Calculated properties

| Formula | Space group | Case | Theory | Remark | Result |
|---|---|---|---|---|---|
| tetragonal TiTaN2 | I41/amd, #141 | Ta-site Li (Li_Ta), chemically ordered alloy | r2SCAN | - | Bader charge of Li 0.89 e; magnetic moment of Li 0.0 μB; relaxation volume -2.3 Å³; shortest Li-N distance 2.15 Å |
| one Li atom on free-standing intact monolayer h-BN under 6% biaxial tension | - | at its adsorption site | r²SCAN+rVV10 | - | Bader charge of Li 0.20 e; Hirshfeld moment of Li 0.73 μB; net spin moment 1 μB; shortest Li-N distance 2.37 Å |
| single Li adatom on a free-standing pristine 1H-WSe2 monolayer | - | at its adsorption site | r²SCAN+rVV10 | - | Bader charge of Li 0.90 e; shortest Li-Se distance 2.47 Å |
| Li_i in amorphous Zr2Al2O7 | - | in charge state +1, mean value across supercells | r2SCAN | a learned potential made the glass | Bader charge of Li (at the transition state of migration) 0.87 e; net spin moment (at the transition state of migration) 0 μB; distance from Li to its nearest atom (at the transition state of migration) 1.72 Å; strain energy of the glass (at the transition state of migration) 1.73 eV |
| Li_i in amorphous Ta36Si14N50 | - | geometry-optimized from the largest cavities, site average | r2SCAN | a learned potential made the glass | Bader charge of Li (at rest) 0.88 e; Bader volume of Li (at rest) 3.1 Å³; magnetic moment of Li (at rest) 0.0 μB; distance from Li to its nearest atom (at rest) 1.95 Å |
| monoclinic IGZO (InGaZnO4) | P2/m, #10 | complex of a H interstitial defect and Zn-site Li (H_i–Li_Zn), Ga and Zn ordered in rows, charge 0, atom: Li with 1 H at 1.82 Å and 5 O at 1.89 to 2.19 Å, part of the defect | r2SCAN | - | Bader charge of Li (ground state) 0.86 e |
| substitutional Li on the Ta site in amorphous TaN | - | sample mean, one value per site | r2SCAN | a learned potential made the glass | Bader charge of Li 0.88 e; Bader volume of Li 3.0 Å³; magnetic moment of Li 0.0 μB; distance from Li to its nearest atom 1.96 Å |
| cubic rhodium metal (Rh) | Fm-3m, #225 | substitutional Li dopant (Li_Rh) | r2SCAN | - | Bader charge of Li 0.85 e; magnetic moment of Li 0.0 μB; relaxation volume -1.9 Å³; shortest Li-Rh distance 2.67 Å |
| one Li atom on free-standing monolayer 1H-MoS2 with two S vacancies, one in each face and as close as they can be, at 2% biaxial tension | - | where it lands | r²SCAN+rVV10 | - | Bader charge of Li 0.92 e; Hirshfeld moment of Li 0.01 μB; net spin moment 1 μB; shortest Li-S distance 2.54 Å; shortest Li-Mo distance 2.98 Å |
| one extra Li atom in 7% F fluorosilicate glass (SiOF) | - | net charge +1, mean of per-cell minimum-energy sites | r2SCAN | the glass is a bond-switching model | Bader charge of Li 0.93 e; net spin moment 0 μB |
| an extra Li atom in amorphous Ta4N5 | - | relaxed from the largest voids, mean over sites | r2SCAN | a learned potential made the glass | Bader charge of Li (at rest) 0.87 e; Bader volume of Li (at rest) 3.1 Å³; magnetic moment of Li (at rest) 0.0 μB; distance from Li to its nearest atom (at rest) 2.00 Å |
| an extra Li atom in amorphous Si2N2O | - | charge 0, mean over cells' lowest sites | r2SCAN | a learned potential made the glass; an electronic state is unsure; the guest binds to a flaw of the glass in some cells; charge or spin leaves the guest in some cells | Bader charge of Li 0.92 e; net spin moment 1 μB |
| Cu | Fm-3m | Li on Cu's site at the top of the slip by 1/2[1-10] on (110) | r2SCAN | - | Bader charge of Li (on the site nearest the fault plane) 0.84 e; distance from Li to its nearest atom (on the site nearest the fault plane) 2.3 Å; Bader charge of Li (far from the fault) 0.84 e; distance from Li to its nearest atom (far from the fault) 2.538 Å; relaxation volume (far from the fault) 0.4 Å³ |
| one Li atom on free-standing monolayer 1T-ZrS2 with one S vacancy in the upper face | - | where it lands from below | r²SCAN+rVV10 | - | Bader charge of Li 0.91 e; shortest Li-S distance 2.38 Å |
| CoSi2 | Fm-3m | Li migration by the vacancy mechanism, on Si's site, paired with a vacancy of Si | r2SCAN | - | Bader charge of Li (at the transition state) 0.83 e; magnetic moment of Li (at the transition state) 0.0 μB; relaxation volume (at the transition state) -4.3 Å³; shortest Li-Si distance (at the transition state) 2.43 Å; shortest Li-Co distance (at the transition state) 2.53 Å |
| single Li interstitial in bond-switching amorphous SiO2 of ordinary density | - | in charge state +1, mean value across supercells | r2SCAN | the glass is a bond-switching model | Bader charge of Li (at the start of migration) 0.93 e; net spin moment (at the start of migration) 0 μB; distance from Li to its nearest atom (at the start of migration) 1.98 Å; strain energy of the glass (at the start of migration) 0.49 eV |
| cubic elemental silver (Ag) | Fm-3m, #225 | Li substituting for Ag at an intrinsic stacking fault (ISF) on (111) | r²SCAN (VASP) | - | Bader charge of Li (on the site nearest the fault plane) 0.9 e; shortest Li-Ag distance (on the site nearest the fault plane) 2.885 Å; displacement of Li off its site (on the site nearest the fault plane) 0.00 Å; Bader charge of Li (far from the fault) 0.9 e; shortest Li-Ag distance (far from the fault) 2.887 Å; displacement of Li off its site (far from the fault) 0.00 Å |
| Co | P63/mmc | cleavage through a sheet of Li on Co sites in the (0001) plane, 4.78 Li per nm² or 1 per 4 primitive cells of the plane, neutral cell, cut between atomic planes 1.98 Å apart, with Li in the crystal before cleaving | PBEsol | - | Bader charge of Li 0.80 e; shortest Li-Co distance 2.459 Å; magnetic moment of Li 0.02 μB; expansion normal to the sheet 0.03 Å |
| Li_i in amorphous Ga2O3 | - | in charge state +1, mean value across supercells | r2SCAN | a learned potential made the glass | Bader charge of Li (at the transition state of migration) 0.89 e; net spin moment (at the transition state of migration) 0 μB; distance from Li to its nearest atom (at the transition state of migration) 1.83 Å; strain energy of the glass (at the transition state of migration) 1.52 eV |
| Li/1H-MoTe2 free-standing monolayer with one Te2 double vacancy, both Te atoms of a column removed (one Li atom) | - | at its adsorption site | r²SCAN+rVV10 | - | Bader charge of Li 0.91 e; Hirshfeld moment of Li 0.01 μB; net spin moment 1 μB; shortest Li-Mo distance 2.95 Å |